Computed values

| crystal | symmetry | case | theory | result |
|---|---|---|---|---|
| PtHg | P4/mmm | Hg 4f core level, reference: mercury, in space group 166 | DFT-r2SCAN | binding energy relative to the Fermi level 99.96 eV; BE shift 0.06 eV; initial-state contribution to the core-level shift 0.11 eV; final-state contribution to the core-level shift -0.04 eV |
| tetragonal Hf2Si | I4/mcm | Hf 4f core electrons, reference: hafnium, in space group 194 | DFT-r2SCAN | binding energy relative to the Fermi level 13.80 eV; BE shift -0.40 eV; initial-state contribution to the core-level shift -0.54 eV; final-state contribution to the core-level shift 0.14 eV |
| CrB-type SrGe | Cmcm | Sr 3d5/2 core level | DFT-HSE06 | binding energy relative to the Fermi level 132.41 eV |
| orthorhombic Y6Ru5Rh | Cmmm | Rh 3d5/2 core electrons | DFT-HSE06 | binding energy relative to the Fermi level 304.71 eV |
| monoclinic Cu6Sn5 | - | Cu 2p core electrons, reference: copper, in space group 225 | DFT-r2SCAN | binding energy relative to the Fermi level 933.45 eV; BE shift 0.75 eV; initial-state contribution to the core-level shift 0.66 eV; final-state contribution to the core-level shift 0.09 eV |
| orthorhombic AuAl | Pnma | Al 2p core electrons, reference: aluminium, in space group 225 | DFT-r2SCAN | binding energy relative to the Fermi level 73.28 eV; BE shift 0.58 eV; initial-state contribution to the core-level shift 0.47 eV; final-state contribution to the core-level shift 0.11 eV |
| C15 LaRh2 | Fd-3m | Rh 3d core electrons, reference: rhodium, in space group 225 | DFT-r2SCAN | binding energy relative to the Fermi level 306.59 eV; BE shift -0.61 eV; initial-state contribution to the core-level shift -0.84 eV; final-state contribution to the core-level shift 0.23 eV |
| Mn2CoGe | Imm2 | Co 2p core level, reference: CoTe2, in space group 164 | DFT-r2SCAN | binding energy relative to the Fermi level 778.28 eV; BE shift 0.22 eV; initial-state contribution to the core-level shift 0.88 eV; final-state contribution to the core-level shift -0.66 eV |